Simulation summary

BaPd2S4 [#11], substitutional F impurity at the S site (F(S)), 2e site (0.8, 0.25, 0.51) | r²SCAN with HSE06 band edges | no. of unpaired electrons for defect charge +1 0.00 | no. of unpaired electrons for defect charge 0 1 | no. of unpaired electrons for defect charge -1 0.00
ScNbIr2Sb2 [Pmn21], (010) surface, ending in ScSb over Ir | DFT (r2SCAN) | outward shift δz of outer Sc atoms with respect to mid-slab -0.08 Å | outward shift δz of outer Sb atoms with respect to mid-slab 0.14 Å
Ho2Si4CN6 [#14], C monovacancy (V(C)) | r²SCAN with HSE06 band edges (remark: further charges may be stable) | ZPL energy for hole capture by the +1 charge state 2.29 eV | E_rel (h⁺ capture at q = +1) 0.92 eV | average phonon energy ⟨ħω⟩ for hole trapping at a defect of charge +1 62 meV | classical barrier ΔEb for non-radiative hole capture in the +1 charge state 0.51 eV | luminescence peak if a centre of charge +1 captures a hole radiatively 1.37 eV | spectral width of the emission at T = 300 K (h⁺ capture, initial q = +1) 0.62 eV
BaIr2Si2 [P21/c], dilute B solute on Si's site | DFT (r2SCAN) | enthalpy of solution at saturation 0.31 eV | volume change ΔV -9.6 Å³ per solute atom
6H-zinc monosulfide, S-on-Zn antisite (S(Zn)), site at 0 0 0, multiplicity 2, Wyckoff letter a | hybrid DFT (HSE06) | (2+/+) charge transition level above the VBM 0.42 eV | (2+/+) charge transition level below the CBM 2.97 eV | (+/0) charge transition level above the VBM 0.56 eV | (+/0) charge transition level below the CBM 2.83 eV | (0/-) charge transition level above the VBM 2.03 eV | (0/-) charge transition level below the CBM 1.36 eV
ZnP2S6 [#15], substitutional Dy impurity at the Zn site (Dy(Zn)) | r²SCAN with HSE06 band edges (remark: 4f levels left out) | (+/0) charge transition level above the VBM 1.59 eV | (+/0) charge transition level below the CBM 1.45 eV | (0/-) charge transition level above the VBM 1.78 eV | (0/-) charge transition level below the CBM 1.26 eV
AgIn3P2Te2 [P-4m2], Ag vacancy, in the growth that favours it most | r²SCAN+rVV10 with HSE06 band edges | energy of formation for net charge 0 with the electron chemical potential at the VBM 0.42 eV | energy of formation for net charge -1 with the electron chemical potential at the VBM 0.47 eV
Ta3Cr3C [Fd-3m], (100) surface, ending in 2 Cr over Ta | DFT (r2SCAN) | electron work function 4.34 eV
C10H8N14Zn [P-1], (001) surface, ending in H over N | r²SCAN+rVV10 | calculated band gap at the surface 2.75 eV
InGaZnO4 [P2/m], Fe migration by the interstitial mechanism, ordered crystalline, charge +2, unpaired electrons: 4 | hybrid DFT (HSE06) | migration barrier height along [0 1 0] 0.39 eV
zinc-blende SiGe [F-43m], C on Si's site next to interstitial F, an ordered alloy | hybrid DFT (HSE06) (remark: C_Si–F_i(-1) can rearrange into a lower defect) | total magnetic moment in charge state -1 0 μB
Nd(SO4)(OH) [P21/c], F on O's site, site 4e at 0.24 0.59 0.04 | DD-RSH-CAM (remark: 4f levels left out) | (+/-) charge transition level above the VBM 6.38 eV | (+/-) charge transition level below the CBM 3.22 eV